First-principles data

| Crystal | Symmetry | System | Theory | Remark | Result |
|---|---|---|---|---|---|
| HgZnTe2 | P3m1 | (11-20) surface, 6.8 Å film | PBE | - | mean distance to the nearest neighbour 2.681 Å; distance between the film's outermost nuclei 5.048 Å; shortest distance between two atoms 2.613 Å |
| ordered W0.6Mo0.4 (110) surface | No. 139 | slab thickness = 4.4 Å | PBEsol | - | mean distance to the nearest neighbour 2.565 Å; distance between the film's outermost nuclei 2.066 Å; shortest distance between two atoms 2.561 Å |
| 1T-NiTe2 | P-3m1 | (10-10) surface, 10.0 Å film | PBE | - | mean distance to the nearest neighbour 2.551 Å; distance between the film's outermost nuclei 8.808 Å; shortest distance between two atoms 2.542 Å |
| pyrite-type CdS2 (001) surface | - | slab thickness = 6.3 Å | PBEsol | - | mean distance to the nearest neighbour 2.263 Å; distance between the film's outermost nuclei 4.581 Å; shortest distance between two atoms 2.095 Å |
| ordered In0.5Al0.5N (010) surface | No. 31 | slab thickness = 17.7 Å | PBE | - | mean distance to the nearest neighbour 1.962 Å; distance between the film's outermost nuclei 16.53 Å; shortest distance between two atoms 1.878 Å |
| B20 PtAl (001) surface | - | slab thickness = 7.3 Å | PBEsol | - | mean distance to the nearest neighbour 2.523 Å; distance between the film's outermost nuclei 5.565 Å; shortest distance between two atoms 2.487 Å |
| B20 CoSi | P213 | (001) surface, 8.8 Å film | PBEsol | - | mean distance to the nearest neighbour 2.294 Å; distance between the film's outermost nuclei 7.308 Å; shortest distance between two atoms 2.270 Å |
| NiCo2Si6 (11-20) surface | No. 164 | slab thickness = 5.6 Å | r2SCAN | - | mean distance to the nearest neighbour 2.279 Å; distance between the film's outermost nuclei 3.818 Å; shortest distance between two atoms 2.260 Å |
| Mo3Sn | - | (0001) film, about 9 Å thick, with Cd for the outermost Sn | PBEsol | - | mean distance to the nearest neighbour 2.658 Å; height between the outermost atoms 7.610 Å; distance from a replaced site to the nearest atom of the rest of the film 2.892 Å |
| ordered AlP0.5Sb0.5 (11-20) surface | No. 156 | slab thickness = 6.1 Å | PBEsol | - | mean distance to the nearest neighbour 2.418 Å; distance between the film's outermost nuclei 4.907 Å; shortest distance between two atoms 2.317 Å |
| TaNb2N3 (010) surface | No. 8 | slab thickness = 7.3 Å | PBEsol | - | mean distance to the nearest neighbour 2.127 Å; distance between the film's outermost nuclei 5.709 Å; shortest distance between two atoms 2.027 Å |
| SnGePI | No. 31 | two-dimensional crystal, 2 ML | rev-vdW-DF2 | - | mean distance to the nearest neighbour 2.649 Å; height between the outermost atoms 21.68 Å; mean spacing of the layers 12.22 Å |
| Co2PtNi2 | R3m | (11-20) surface, 7.7 Å film | PBEsol | - | mean distance to the nearest neighbour 2.378 Å; distance between the film's outermost nuclei 6.777 Å; shortest distance between two atoms 2.300 Å |
| cesium chloride (CsCl) | - | (001) slab, approximately 11 Å thick, with Rb on the outermost Cs sites | PBE | - | mean distance to the nearest neighbour 3.395 Å; height between the outermost atoms 6.883 Å; distance from a replaced site to the nearest atom of the rest of the film 3.349 Å |
| PdNiSi | P3m1 | (11-20) surface, 5.9 Å film | PBEsol | - | mean distance to the nearest neighbour 2.340 Å; distance between the film's outermost nuclei 4.447 Å; shortest distance between two atoms 2.266 Å |
| hexagonal close-packed germanium (0001) surface | - | slab thickness = 5.0 Å | PBEsol | - | mean distance to the nearest neighbour 2.793 Å; distance between the film's outermost nuclei 2.230 Å; shortest distance between two atoms 2.793 Å |
| Ga3AsSb2 | I-4m2 | (100) surface, 6.3 Å film | r2SCAN | - | mean distance to the nearest neighbour 2.557 Å; distance between the film's outermost nuclei 4.864 Å; shortest distance between two atoms 2.449 Å |
| zinc(II) oxide (ZnO) | - | (10-10) slab, approximately 8 Å thick, with Te on the outermost O sites | PBEsol | - | mean distance to the nearest neighbour 2.065 Å; height between the outermost atoms 8.892 Å; distance from a replaced site to the nearest atom of the rest of the film 2.634 Å |
| HfSnO4 | P21/c | (001) surface, 10.7 Å film | r2SCAN | - | mean distance to the nearest neighbour 2.009 Å; distance between the film's outermost nuclei 9.546 Å; shortest distance between two atoms 1.936 Å |
| CdCl2-type nickel diiodide | - | two-dimensional crystal, 4 ML | rev-vdW-DF2 | not the ground state | mean distance to the nearest neighbour 2.721 Å; height between the outermost atoms 22.60 Å; mean spacing of the layers 6.524 Å |
| NbW3 (010) surface | No. 65 | slab thickness = 9.0 Å | r2SCAN | - | mean distance to the nearest neighbour 2.714 Å; distance between the film's outermost nuclei 6.889 Å; shortest distance between two atoms 2.681 Å |
| Ga3Sb2P (010) surface | No. 44 | slab thickness = 6.2 Å | r2SCAN | - | mean distance to the nearest neighbour 2.475 Å; distance between the film's outermost nuclei 4.705 Å; shortest distance between two atoms 2.377 Å |
| VMoN2 (10-10) surface | No. 164 | slab thickness = 4.8 Å | r2SCAN | - | mean distance to the nearest neighbour 2.021 Å; distance between the film's outermost nuclei 3.692 Å; shortest distance between two atoms 1.969 Å |
| AgCd | Pm-3m | (110) surface, 9.4 Å film | PBEsol | - | mean distance to the nearest neighbour 2.880 Å; distance between the film's outermost nuclei 7.476 Å; shortest distance between two atoms 2.872 Å |
| NaCl-type tin arsenide (001) surface | - | slab thickness = 8.6 Å | PBEsol | - | mean distance to the nearest neighbour 2.803 Å; distance between the film's outermost nuclei 5.721 Å; shortest distance between two atoms 2.748 Å |
| hexagonal close-packed ruthenium metal (11-20) surface | - | slab thickness = 6.8 Å | PBE | - | mean distance to the nearest neighbour 2.583 Å; distance between the film's outermost nuclei 5.206 Å; shortest distance between two atoms 2.577 Å |
| Ir2NiSi6 (100) surface | No. 139 | slab thickness = 3.9 Å | PBEsol | - | mean distance to the nearest neighbour 2.336 Å; distance between the film's outermost nuclei 2.966 Å; shortest distance between two atoms 2.317 Å |
| ordered ZrGe0.5Si1.5 (001) surface | No. 12 | slab thickness = 7.4 Å | PBE | - | mean distance to the nearest neighbour 2.560 Å; distance between the film's outermost nuclei 5.725 Å; shortest distance between two atoms 2.387 Å |
| Ga2AlAs2Sb (11-20) surface | No. 156 | slab thickness = 6.3 Å | PBE | - | mean distance to the nearest neighbour 2.518 Å; distance between the film's outermost nuclei 4.990 Å; shortest distance between two atoms 2.470 Å |
| InTaS2Se2 | No. 6 | two-dimensional crystal, thickness 1 layer | PBE+D3(BJ) | - | mean distance to the nearest neighbour 2.517 Å; height between the outermost atoms 3.097 Å; lattice constant a 3.633 Å; lattice constant b 6.736 Å |
| rock salt gallium(III) nitride (001) surface | - | slab thickness = 10.7 Å | PBE | - | mean distance to the nearest neighbour 2.116 Å; distance between the film's outermost nuclei 8.559 Å; shortest distance between two atoms 2.093 Å |
| rock salt silicon carbide (001) surface | No. 225 | slab thickness = 4.1 Å | PBE | - | mean distance to the nearest neighbour 2.010 Å; distance between the film's outermost nuclei 2.118 Å; shortest distance between two atoms 2.010 Å |